formula  case  theory  remark  result
reaction CH₂* → CH* + H* on Ir(111) precovered with 7.8 CH per nm²  lateral cell area: 1.03 nm²  rev-vdW-DF2  this method missed its lab check on clean surfaces' barriers  activation energy (E_a) relative to the adsorbed reactant state 0.28 eV; E_a,rev (from separately adsorbed products) 0.53 eV
NH-decorated oxygen vacancy close to the a-SiO₂/a-InGaZnO₄ interface in model 2  2.3 Å from interface 1 on the amorphous InGaZnO₄ side  DFT-r2SCAN  one site in one model; the glass itself may hold the carrier; the passivant doesn't stay bonded at the defect; includes a wider rearrangement of the stack; the same calculation in HSE06 missed its lab check  (+2/0) charge transition level above the VBM of amorphous InGaZnO₄ 0.64 eV
CHCHCHC(ads) on the mixed Si–Ti termination of C54-TiSi₂(131) (unit cell edges a < b < c)  -  rev-vdW-DF2  -  q_Bader(ads) -2.83 e; adsorption-induced work function change at a coverage of one adsorbate per 1.11 nm² -0.24 eV; highest-frequency harmonic mode of the adsorbate 3080 cm^-1
AlN(10-10), with one OH on each top Al and one H on each top N, after adsorbing 4.3 HCl per nm²  0.93 nm² cell  r2SCAN+rVV10  a rebuilt layer, which a real surface needn't reach; from a provisional projection; the starting surface has a lower form  ICOHP(H-N), mean for added H bonded to 1 N -9.16 eV; mean H-N bond order (ICOBI) for added H bonded to 1 N 0.82
interstitial H in amorphous In-Ga-Zn oxide (In:Ga:Zn = 2:3:1)  charge -1, with H bonded to Ga at 1.61 Å, Zn at 1.74 Å, and 2.45 Å from the nearest O  DFT-r2SCAN  a learned potential made the glass; this method's wavenumbers just missed their lab check  top harmonic frequency among the H vibrations 1852 cm^-1; Bader atomic charge of H -0.45 e
tetragonal (P42/nmc) ZrO2 with Sr on 3.12% of the cation sites and compensating vacancies on 1.56% of the O sites  clamped to the polar phase's (111) plane at -2% biaxial strain, in its own lowest orientation, one quasi-random Zr31SrO63 cell  r2SCAN+rVV10  -  average Born effective charge of Sr 2.61 e; average Born effective charge of Zr 5.39 e; average Born effective charge of O -2.69 e
polar orthorhombic (Pca21) HfO2 with Ba on 3.12% of the cation sites and compensating vacancies on 1.56% of the O sites  (001) film at 0% biaxial strain, one quasi-random Hf31BaO63 cell, uniform polarization reversal with oxygen crossing the cation planes, through Pbcm  r2SCAN+rVV10  not checked against measurements  switching barrier E_b 160.2 meV per formula unit; energy offset of the reversed-polarization state from the starting state, without dopant migration -0.1 meV per formula unit; P_s = ΔP/2 along the c axis 64.9 μC/cm2
vacuum-separated ZrO₂ (110) slab containing 8 cation planes and constructed from the non-centrosymmetric orthorhombic structure (space group Pca2_1)  polar axis along c, 3 O per surface replaced by 2 F each, per 37 Å² cell  r2SCAN+rVV10  not checked against measurements; it may have no barrier to the lower form; only metastable  average bond distance in metal layer 7 counting from the face with the higher vacuum energy 2.130 angstrom; average bond distance in metal layer 8 counting from the face with the higher vacuum energy 2.061 angstrom
centrosymmetric orthorhombic (Pbcn) HfO₂ with Ce dopants on 3.12% of the metal sites  zero pressure, one Hf₃₁CeO₆₄ SQS  DFT-r2SCAN  -  smallest pseudocubic lattice constant 4.923 angstrom; pseudocubic lattice parameter b_pc, with a_pc ≤ b_pc ≤ c_pc 5.232 angstrom; longest cell edge in the pseudocubic setting 5.741 angstrom
otherwise H-covered diamond(001)-2×1  reaction H(g) + CH3* → CH2* + H2(g) (abstraction by a radical) at a surface C atom, neighbouring C capped by H, 1.01 nm² simulation cell  transition-state theory on r2SCAN+rVV10  this method missed its lab check on barriers  common logarithm of the barrier-crossing frequency per free site, in s⁻¹, from the gas at 1 Torr and 700 °C 4.9; common logarithm of the barrier-crossing frequency per free site, in s⁻¹, from the gas at 1 Torr and 900 °C 5.0; common logarithm of the barrier-crossing frequency per free site, in s⁻¹, from the gas at 1 Torr and 1100 °C 5.0
substitutional O impurity at a lattice site 5.2 Å beneath the (110) surface of Rh  relaxed O position: off-site  rev-vdW-DF2  -  height h of O above the top atoms of the bare surface -4.45 angstrom; off-site relaxation distance of oxygen 0.94 angstrom; shortest d(O–Rh) 1.99 angstrom; Bader net atomic charge Q(O) -0.75 e; maximum atomic displacement d_max in the host 0.06 angstrom
InGaZnO₄ in a low-density amorphous state at 5.24 g/cm³  Zn atom (bonded to 4 O; 2.74 Å from the defect) at interstitial H (charge +1; as a hydroxyl; nearest metals In at 2.6 Å, Zn at 2.7 Å, Zn at 2.7 Å, Zn at 2.7 Å and Ga at 3.3 Å)  DFT-r2SCAN  such values missed their lab check; a learned potential made the glass  ⁶⁷Zn NQCC (C_Q) 29.9 MHz; quadrupole asymmetry parameter η 0.39